| Crystal | Space group | System | Functional | Remark | Result |
|---|---|---|---|---|---|
| wurtzite GaN | P63mc | interstitial N, charge -1, atom: Ga with 4 N at 1.82 to 1.96 Å, 2.8 Å from the defect | HSE06 ΔSCF on r²SCAN geometries | such values missed their lab check, which had only other elements | Ga 2p core-level binding energy shift from the defect-free crystal -0.93 eV |
| YAl3N4 | Cm, #8 | hydrogen at the nitrogen position (H_N), an ordered alloy, on the 2a site with 2 Al + 2 Y neighbours at a mean 1.99 Å | HSE06 | - | luminescence band width at 300 K for capture of a hole by the defect with charge +1 0.64 eV |
| N vacancy close to the GaN(0001)/Al2O3 interface | - | 0.9 Å into the GaN from interface 2, the N face, (000-1), of GaN against Al2O3, at a site bonded to 1 Al + 3 Ga | HISS | one site in one model; not converged with the cell's size; the same calculation in HSE06 missed its lab check | ε(+3/+1) − E_VBM, GaN 1.17 eV |
| gas-phase dissociative ionization e⁻ + EtCpH → EtCp⁺ + H + 2 e⁻ | - | parent molecule: 1-ethylcyclopentadiene | B2GP-PLYP-D3(BJ)//ωB97X-D3(BJ) | this method's mean absolute error is over its lab check's limit; a ground state's spin is unsure | reaction threshold energy from thermochemistry at 0 K 11.17 eV |
| niobium (Nb) | Im-3m, #229 | free-standing [111] NW (diameter 1.97 nm), 48 atoms per repeat, 300 K, current along the wire, by projection on atomic spheres | r2SCAN | the k-mesh may miscount a channel | ballistic conductance fraction at undercoordinated sites 46.0 % |
| monoclinic hafnia | P21/c, #14 | cobalt at the hafnium position (Co_Hf), net spin 5 μB at charge 0 and 4 μB at charge -1 | HSE06 | the same atoms are lower as another defect | trap level E_t − E_v (0/1-) 0.82 eV; trap depth E_c − E_t (0/1-) 4.90 eV |
| bare Cu(111) | - | O atom (bonded to C, and to Cu of the surface) of intact adsorbed tBuCOOH, coverage 1.14 per nm² | RPBE ΔSCF on r²SCAN+rVV10 geometries | not checked against measurements | core-level O 1s binding-energy shift (relative to O bonded to C in gaseous tBuCOOH, after adding the adsorbate-free surface's work function) -1.12 eV |
| gaseous TaS | - | name: tantalum monosulfide | PBE0-D3(BJ)//ωB97X-D3(BJ) | not checked against measurements; a ground state's spin is unsure | ionisation energy (vertical) 7.35 eV; AIE 7.34 eV |
| Ni adsorbed on free-standing single-layer 2H-MoS2 | - | - | dielectric-dependent range-separated hybrid r²SCAN | such values missed their lab check | trap level E_t − E_v (1+/0) 0.70 eV; trap depth E_c − E_t (1+/0) 2.05 eV; position of the +1/0 defect transition level relative to E_vac -5.96 eV |
| clean Si0.5Ge0.5(001)-(2×1) surface, pseudomorphically strained to Si (−2.0% strain) | - | reaction Al (adatom) + Si (top layer) → Al (top layer) + Si (adatom) (an adatom's exchange into the top layer), 2.36 nm² cell | transition-state theory on RPBE//r²SCAN+rVV10 | not checked against measurements; one random arrangement of the alloy | log10 of the rate constant in s⁻¹ at 400 °C 5.2; log10 of the rate constant in s⁻¹ at 600 °C 7.0; log10 of the rate constant in s⁻¹ at 800 °C 8.2; log10 of the rate constant in s⁻¹ at 1000 °C 9.0 |
| reaction Al(acac)Cl* → Al(acac)* + Cl* on Al-terminated θ-CuAl2(001) | - | acac: acetylacetonate | rev-vdW-DF2 | this method puts whole depositions too far uphill; the surface itself rearranges | reaction energy at infinite separation of the adsorbed species 0.75 eV |
| Ta((CH3)3CN)(NH) adsorbed on N-terminated ε-TaN(10-11) | - | - | RPBE//rev-vdW-DF2 | the same calculation in rev-vdW-DF2 missed its lab check | formation energy taking Ta(s), CH4(g), NH3(g) and H2(g) as the reference states 2.18 eV |
| scandium trialuminide (Al3Sc) | Pm-3m, #221 | freestanding 1.18 nm thick membrane with (111) surface orientation, made, 5 atomic layers, with 3.5 Cl atoms/nm² adsorbed in an ordered layer on the top face | PBEsol on rescaled r²SCAN geometries | not checked against measurements | chlorine adsorption energy ΔE_ads per adatom (referenced to ½ Cl2, negative if favorable, without zero-point correction) -2.45 eV |
| gas-phase dissociative electron attachment e⁻ + Pd(allyl)(OH) → Pd(allyl) + OH⁻ | - | - | ωB97M-V//ωB97X-D3(BJ) | not checked against measurements | reaction threshold energy from thermochemistry at 0 K 1.52 eV |
| β-Si3N4(0001) with 6.0 Si-H and 6.0 NH per nm² | - | recoil ejection of H from the surface, kick along the outward normal to the H atom, which has 1 H-Si bond to the surface and is outermost, 1.50 nm² cell at 0 K, one trajectory after a recoil of 4.375 eV | r²SCAN molecular dynamics | - | restoring force on H at 1.94 fs 2.85 eV/Å; restoring force on H at 4.3 fs 2.58 eV/Å; restoring force on H at 7.55 fs 1.21 eV/Å; restoring force on H at 11.97 fs 0.58 eV/Å; restoring force on H at 17.65 fs 0.28 eV/Å |
| alpha-quartz SiO2 | P3221 | C on O's site, net spin 1 μB at charge -1 and 0 μB at charge -2 | DD-r²SCAN | such values missed their lab check | Franck–Condon shift d_FC in charge state -1, from the geometry of charge state -2 1.97 eV; Franck–Condon shift d_FC in charge state -2, from the geometry of charge state -1 2.36 eV |